Calculated properties

the gas-phase dissociation IrCp(CO)(CNMe) → IrCp(CNMe) + CO (CNMe: methyl isocyanide) was studied in B2GP-PLYP-D3(BJ)//ωB97X-D3(BJ) (remark: not checked against measurements; a ground state's spin is unsure), where its bond cleavage energy at 0 K equals 3.29 eV.
the unimolecular decomposition of NO2(g) to NO(g) and O(g) was studied in PBE0-D3(BJ)//ωB97X-D3(BJ) (remark: not checked against measurements), where its bond cleavage energy at 0 K equals 3.37 eV.
the unimolecular decomposition of InH(NH2)2(g) to In(NH2)2(g) and H(g) was studied in PBE0-D3(BJ)//ωB97X-D3(BJ) (remark: not checked against measurements), where its bond cleavage energy at 0 K equals 2.89 eV.
the fragmentation of NbF into niobium and fluorine atoms in the vapor phase was studied in PBE0-D3(BJ)//ωB97X-D3(BJ) (remark: not checked against measurements), where its bond cleavage energy at 0 K equals 5.69 eV.
Within ωB97M-V//ωB97X-D3(BJ), the dissociation of gaseous C2HF into CF and CH (parent molecule: fluoroacetylene) (remark: not checked against measurements) is found to have a bond cleavage energy at 0 K of 7.46 eV.
Within CCSD(T)//ωB97X-D3(BJ), the unimolecular decomposition of TaOBr2(g) to TaOBr(g) and Br(g) (remark: not checked against measurements; a ground state's spin is unsure) is found to have a bond cleavage energy at 0 K of 4.59 eV.
Within PBE0-D3(BJ)//ωB97X-D3(BJ), the gas-phase dissociation EtSH → C2H5 + SH (parent molecule: ethanethiol) (remark: not checked against measurements) is found to have a bond cleavage energy at 0 K of 3.06 eV.
the unimolecular decomposition of OsOF3(g) to OsF3(g) and O(g) was studied in CCSD(T)//ωB97X-D3(BJ) (remark: not checked against measurements; some of this molecule's thresholds have a large triples correction), where its bond cleavage energy at 0 K equals 5.44 eV.
Within r2SCAN-D4//ωB97X-D3(BJ), the gas-phase dissociation Mo(NtBu)(NH2)2 → Mo(NtBu)(NH2) + NH2 (remark: not checked against measurements; a ground state's spin is unsure) is found to have a bond cleavage energy at 0 K of 3.20 eV.
Within PBE0-D3(BJ)//ωB97X-D3(BJ), the gas-phase dissociation SiMe3(NCO) → SiMe2(NCO) + CH3 (remark: not checked against measurements) is found to have a bond cleavage energy at 0 K of 3.82 eV.
the unimolecular decomposition of SbO(OH)2(g) to Sb(OH)2(g) and O(g) was studied in B2GP-PLYP-D3(BJ)//ωB97X-D3(BJ) (remark: not checked against measurements), where its bond cleavage energy at 0 K equals 3.14 eV.
Within ωB97M-V//ωB97X-D3(BJ), the gas-phase dissociation Mg(OH)(OtBu) → Mg(OH) + OtBu (remark: not checked against measurements) is found to have a bond cleavage energy at 0 K of 4.17 eV.
Within r2SCAN-D4//ωB97X-D3(BJ), the dissociation of gaseous IrBr(CO)2 into IrBr(CO) and CO (remark: not checked against measurements; includes a large, rough spin-orbit shift) is found to have a bond cleavage energy at 0 K of 2.93 eV.
Within PBE0-D3(BJ)//ωB97X-D3(BJ), the unimolecular decomposition of AlOBr(g) to AlBr(g) and O(g) (remark: not checked against measurements) is found to have a bond cleavage energy at 0 K of 4.18 eV.
the unimolecular decomposition of CoF(NH2)(g) to Co(NH2)(g) and F(g) was studied in ωB97M-V//ωB97X-D3(BJ) (remark: not checked against measurements; spin-contaminated), where its bond cleavage energy at 0 K equals 5.31 eV.
Within r2SCAN-D4//ωB97X-D3(BJ), the unimolecular decomposition of PHF2(g) to PF2(g) and H(g) (remark: not checked against measurements) is found to have a bond cleavage energy at 0 K of 3.00 eV.
the gas-phase dissociation IrCp(C2Me2)(CO) → IrCp(C2Me2) + CO (C2Me2: 2-butyne) was studied in r2SCAN-D4//ωB97X-D3(BJ) (remark: not checked against measurements), where its bond cleavage energy at 0 K equals 1.40 eV.
Within B2GP-PLYP-D3(BJ)//ωB97X-D3(BJ), the loss of one Si atom from Si(NCO) to give NCO in the gas phase (remark: not checked against measurements) is found to have a bond cleavage energy at 0 K of 4.76 eV.
the dissociation of gaseous Mo(CO)2(N2) into Mo(CO)2 and N2 was studied in ωB97M-V//ωB97X-D3(BJ) (remark: not checked against measurements; a ground state's spin is unsure), where its bond cleavage energy at 0 K equals 1.13 eV.
the unimolecular decomposition of CCl2BrI(g) to CCl2I(g) and Br(g) was studied in ωB97M-V//ωB97X-D3(BJ) (remark: not checked against measurements), where its bond cleavage energy at 0 K equals 2.17 eV.
the dissociation of gaseous Ni(PF3)3 into Ni(PF3)2 and PF3 was studied in ωB97M-V//ωB97X-D3(BJ) (remark: not checked against measurements), where its bond cleavage energy at 0 K equals 1.46 eV.
the gas-phase dissociation SnMe(NH2)2 → Sn(NH2)2 + CH3 was studied in PBE0-D3(BJ)//ωB97X-D3(BJ) (remark: not checked against measurements), where its bond cleavage energy at 0 K equals 0.91 eV.
the unimolecular decomposition of TiCl2Br(g) to TiClBr(g) and Cl(g) was studied in ωB97M-V//ωB97X-D3(BJ) (remark: not checked against measurements), where its bond cleavage energy at 0 K equals 4.35 eV.
Within r2SCAN-D4//ωB97X-D3(BJ), the gas-phase dissociation GaMe3(NH3) → GaMe3 + NH3 (remark: not checked against measurements) is found to have a bond cleavage energy at 0 K of 0.70 eV.
Within ωB97M-V//ωB97X-D3(BJ), the gas-phase dissociation BH2(NEtMe) → BH2 + NEtMe (remark: not checked against measurements) is found to have a bond cleavage energy at 0 K of 5.65 eV.
the gas-phase dissociation GeCl2(PMe3) → GeCl(PMe3) + Cl was studied in ωB97M-V//ωB97X-D3(BJ) (remark: not checked against measurements), where its bond cleavage energy at 0 K equals 4.01 eV.
Within ωB97M-V//ωB97X-D3(BJ), the dissociation of gaseous Si(CF3)F into SiF and CF3 (remark: not checked against measurements) is found to have a bond cleavage energy at 0 K of 3.13 eV.
Within r2SCAN-D4//ωB97X-D3(BJ), the unimolecular decomposition of TaCl2(OH)(g) to TaCl(OH)(g) and Cl(g) (remark: not checked against measurements; a ground state's spin is unsure) is found to have a bond cleavage energy at 0 K of 4.96 eV.
the gas-phase dissociation SbEtCl2 → SbCl2 + C2H5 was studied in ωB97M-V//ωB97X-D3(BJ) (remark: not checked against measurements), where its bond cleavage energy at 0 K equals 2.39 eV.
the gas-phase dissociation CoCp(PH3) → CoCp + PH3 was studied in PBE0-D3(BJ)//ωB97X-D3(BJ) (remark: not checked against measurements), where its bond cleavage energy at 0 K equals 1.61 eV.
Within r2SCAN-D4//ωB97X-D3(BJ), the unimolecular decomposition of NbO2F(g) to NbOF(g) and O(g) (remark: not checked against measurements) is found to have a bond cleavage energy at 0 K of 6.86 eV.
Within CCSD(T)//ωB97X-D3(BJ), the gas-phase dissociation ZrMeCl → ZrCl + CH3 (remark: not checked against measurements; a ground state's spin is unsure) is found to have a bond cleavage energy at 0 K of 3.17 eV.